Relaxed structures from a DFT study of an ordered monolayer of the alcohol C12H26O (R-OH → RO* + H*, R = dodecyl, H* on a surface anion) on bare β-Ga2O3(010)

They can include metastable forms, forms that only their symmetry keeps from distorting, and reference structures, such as a clean host or a free molecule. Many lattices were held, and may come from another functional. Learned potentials proposed many of the starting structures, and made any amorphous part.

A slab (12 C, 24 Ga, 26 H and 37 O atoms), relaxed in rev-vdW-DF2 with the first 20 atoms held:
99
Lattice="2.8843 11.8541 0 -5.7975 0 0 0 0 42" pbc="T T F"
O -4.342 0.069 1.014
O -4.298 3.641 1.036
O -1.664 3.983 1
O -1.263 7.878 1
O 1.372 8.219 1.035
O 1.416 11.791 1.014
Ga -4.383 1.8 1.404
Ga -0.049 4.481 1.366
Ga -2.877 7.38 1.366
Ga 1.456 10.06 1.404
Ga -1.458 0.983 2.488
Ga -2.792 4.064 2.471
Ga -0.135 7.796 2.471
Ga -1.469 10.877 2.488
O 0.099 5.854 2.574
O -3.025 6.006 2.574
O 0.068 2.008 2.723
O -2.979 2.07 2.684
O 0.053 9.79 2.684
O -2.995 9.852 2.723
O -1.478 0.018 4.145
O -4.22 3.889 4.143
O -1.608 4.08 4.077
O -1.303 7.784 4.112
Ga -4.481 1.885 4.234
Ga 0.017 4.939 4.213
Ga -2.936 6.945 4.234
O 1.293 7.971 4.162
O -1.41 11.823 4.157
Ga 1.554 9.95 4.257
Ga -2.778 4.056 5.582
Ga -1.458 1 5.727
O 0.102 1.974 5.741
O -3.032 2.054 5.668
Ga -0.17 7.832 5.674
O 0.152 9.768 5.745
O -2.963 9.861 5.705
Ga -1.387 10.836 5.744
O 0.043 5.923 5.76
O -2.969 5.966 5.8
O -1.587 3.869 7.127
Ga -4.358 1.907 7.161
O -4.32 3.837 7.185
O 1.206 11.794 7.241
O -4.437 0.041 7.279
Ga -0.064 4.902 7.333
O -1.345 7.901 7.287
Ga 1.788 9.924 7.278
O 1.327 8.008 7.358
Ga -2.916 6.891 7.469
Ga -2.884 4.037 8.509
Ga -0.087 7.575 8.687
O -3.159 2.179 8.771
O -2.956 5.789 8.932
O -0.038 5.787 8.889
O -3.118 9.948 8.883
Ga -1.969 0.726 8.972
Ga -2.134 11.458 9.074
O -0.256 1.08 9.482
O -0.359 11.384 9.796
H -0.112 10.384 9.871
O 0.011 8.824 10.017
H 0.989 5.982 10.783
H 1.878 8.314 10.848
H -2.616 4.667 11.189
C 0.861 8.588 11.184
H -0.782 3.017 11.617
H 0.932 9.57 11.68
H -3.913 3.69 11.919
C 0.774 6.108 11.856
H -0.828 7.598 12.038
H -4.694 1.3 12.073
C -3.127 4.437 12.148
H -0.022 5.378 12.079
C 0.272 7.536 12.126
H -2 1.873 12.199
C -1.31 2.675 12.529
H -0.107 0.137 12.623
H -3.029 6.548 12.603
H 0.106 11.568 12.603
C -3.775 5.73 12.653
C -5.243 0.956 12.971
C -2.118 3.83 13.12
H -1.062 10.335 13.085
H 0.509 7.819 13.169
C -0.294 2.104 13.518
H -1.424 4.62 13.466
C -0.45 11.172 13.473
H -4.038 5.622 13.725
H 0.378 2.92 13.851
C -4.257 0.414 14.006
H -2.652 3.483 14.026
H 1.235 9.92 14.114
H -3.639 1.249 14.389
H -0.825 1.764 14.428
C 0.529 10.658 14.528
H -4.818 0.027 14.879
H 1.124 11.486 14.947
H -0.005 10.178 15.364

A slab (12 C, 24 Ga, 26 H and 37 O atoms), relaxed in rev-vdW-DF2 with the first 20 atoms held:
99
Lattice="2.8843 11.8541 0 -5.7975 0 0 0 0 42" pbc="T T F"
O -4.342 0.069 1.014
O -4.298 3.641 1.036
O -1.664 3.983 1
O -1.263 7.878 1
O 1.372 8.219 1.035
O 1.416 11.791 1.014
Ga -4.383 1.8 1.404
Ga -0.049 4.481 1.366
Ga -2.877 7.38 1.366
Ga 1.456 10.06 1.404
Ga -1.458 0.983 2.488
Ga -2.792 4.064 2.471
Ga -0.135 7.796 2.471
Ga -1.469 10.877 2.488
O 0.099 5.854 2.574
O -3.025 6.006 2.574
O 0.068 2.008 2.723
O -2.979 2.07 2.684
O 0.053 9.79 2.684
O -2.995 9.852 2.723
O -1.494 0.024 4.149
O -1.601 4.08 4.071
O -1.32 7.781 4.076
O 1.31 7.986 4.145
O -4.241 3.872 4.151
Ga 0.017 4.935 4.211
Ga -2.941 6.935 4.196
O -1.441 11.836 4.161
Ga -4.502 1.881 4.325
Ga 1.564 9.98 4.309
Ga -2.787 3.982 5.547
Ga -0.131 7.876 5.562
Ga -1.518 0.987 5.731
O -3.023 2.085 5.687
O -3.008 5.896 5.719
O 0.048 5.955 5.74
O 0.09 9.787 5.689
O 0.086 1.904 5.848
O -3.029 9.946 5.823
Ga -1.428 10.877 5.752
O -1.347 7.8 7.149
O -1.618 4.091 7.171
O 1.405 7.991 7.199
O -4.414 3.852 7.252
Ga -0.047 5.023 7.35
Ga -2.916 6.899 7.269
O 1.3 11.833 7.326
O -4.269 0.014 7.362
Ga 1.792 9.973 7.529
Ga -4.811 1.866 7.596
Ga -2.939 4.004 8.448
Ga -0.044 7.816 8.476
O 0.217 9.57 8.835
Ga -1.787 1.04 8.86
O -3.204 2.27 8.864
O -3.118 5.842 8.887
O 0.142 6.041 8.924
O -2.798 9.884 8.95
Ga -1.23 10.758 8.888
O -0.2 1.872 9.042
H -4.144 5.948 9.105
O -0.055 11.832 10.028
H 1.678 10.383 10.944
H -2.768 3.644 11.095
H -1.645 5.016 11.201
C -3.087 0.502 11.377
H -2.719 1.539 11.363
H 1.084 5.259 11.355
H -0.702 6.966 11.394
H -2.647 8.577 11.365
H -3.537 6.573 11.453
H -1.451 9.848 11.488
H 2.534 11.809 11.507
H -4.16 0.55 11.623
H 0.44 8.301 11.62
H -0.491 2.841 11.714
C -2.161 4.247 11.805
C 1.893 10.971 11.85
C -4.112 5.854 12.068
C -2.11 9.205 12.101
C -0.184 7.565 12.169
C 0.577 11.52 12.399
C -1.123 3.341 12.468
H -0.038 10.674 12.741
C -3.126 4.927 12.782
C -3.126 10.086 12.831
C 0.734 6.64 12.973
C -1.233 8.321 12.988
H -1.605 2.566 13.086
H -0.465 3.922 13.133
H -2.135 0.3 13.289
H -3.68 4.153 13.348
H 1.963 9.44 13.383
H -2.545 5.499 13.53
H -1.868 7.601 13.539
H 0.12 5.943 13.574
H -2.617 10.703 13.598
H 1.317 7.236 13.701
H -0.732 8.934 13.762

A slab (24 Ga and 36 O atoms), relaxed in rev-vdW-DF2 with the first 20 atoms held:
60
Lattice="2.8843 11.8541 0 -5.7975 0 0 0 0 42" pbc="T T F"
O -4.342 0.069 1.014
O -4.298 3.641 1.036
O -1.664 3.983 1
O -1.263 7.878 1
O 1.372 8.219 1.035
O 1.416 11.791 1.014
Ga -4.383 1.8 1.404
Ga -0.049 4.481 1.366
Ga -2.877 7.38 1.366
Ga 1.456 10.06 1.404
Ga -1.458 0.983 2.488
Ga -2.792 4.064 2.471
Ga -0.135 7.796 2.471
Ga -1.469 10.877 2.488
O 0.099 5.854 2.574
O -3.025 6.006 2.574
O 0.068 2.008 2.723
O -2.979 2.07 2.684
O 0.053 9.79 2.684
O -2.995 9.852 2.723
O -1.471 0.008 4.145
O -1.632 4.141 4.099
O -1.364 7.76 4.061
O 1.283 7.951 4.146
O -1.418 11.836 4.134
O -4.243 3.915 4.174
Ga 0.003 4.964 4.23
Ga -2.978 6.889 4.24
Ga -4.494 1.892 4.295
Ga 1.603 9.953 4.295
Ga -0.224 7.88 5.534
Ga -2.801 4.014 5.606
Ga -1.5 1.017 5.709
O -3.043 2.075 5.662
O 0.176 9.725 5.678
O -2.883 9.819 5.734
Ga -1.31 10.849 5.698
O 0.08 1.97 5.784
O 0.063 5.989 5.793
O -2.976 5.982 5.851
O -1.562 3.925 7.112
O -4.25 0.012 7.218
O -4.325 3.807 7.244
O 1.341 11.768 7.207
Ga -0.028 4.888 7.337
O -1.276 7.937 7.285
Ga -4.608 1.862 7.404
Ga 2.109 10.054 7.429
Ga -2.83 6.874 7.514
O 1.538 8.165 7.619
Ga -2.842 4.014 8.518
Ga 0.061 7.481 8.465
O -3.002 2.204 8.779
Ga -1.747 0.775 8.928
O 0.055 5.786 8.946
O 0.093 1.279 9.019
O -2.867 5.77 8.953
O -2.804 10.091 9.022
Ga -1.657 11.498 9.118
O 0.025 11.452 9.807
